Calculated properties

Boltzmann equation in r2SCAN+rVV10 gives Zr3RhO [Cmcm] (remark: without scattering by electrons; metallic, and in good metals electrons carry most of the heat; the lattice part leaves out scattering by electrons, so may be too high) a max/min LTC anisotropy at room temperature (DFT-r2SCAN + BTE) of 1.47, a worst-direction phonon thermal conductivity kph at room temperature (Boltzmann transport, r2SCAN) of 3.69 W/m·K and a mean phonon thermal conductivity κph at room temperature calculated using r2SCAN with van der Waals corrections of 4.7 W/m·K.
Boltzmann equation in r2SCAN predicts that AgCd2GaO4 [I-42m] (remark: without scattering by electrons) has a max/min LTC anisotropy at room temperature (DFT-r2SCAN + BTE) of 1.16, a worst-direction phonon thermal conductivity kph at room temperature (Boltzmann transport, r2SCAN) of 1.07 W/m·K and an orientationally averaged κ_lat at room temperature from r2SCAN of 1.19 W/m·K.